Within r²SCAN, coesite (silicon(IV) oxide) (space group C2/c) (uniaxial [001] strain of -2.4%, laterally clamped) is found to have a m_h* (harmonic average over directions) of 3.271 mₑ, a strain energy of 3.893 meV atom⁻¹ and a uniaxial stress (+ tensile, − compressive) of -4.061 GPa.
Ag4Au5Cu (space group P2/m) was studied in GGA-PBEsol, where its average DOS within approximately ±0.2 eV of the Fermi level equals 0.262 states/eV per atom, its Hill shear modulus equals 27.82 GPa, its Young's modulus E in the Hill approximation equals 78.60 GPa, its polycrystalline Poisson's ratio ν (Hill average) equals 0.412, its longitudinal wave velocity of the polycrystalline aggregate equals 3.518 km s⁻¹ and its S-wave velocity of the polycrystalline material equals 1.358 km s⁻¹.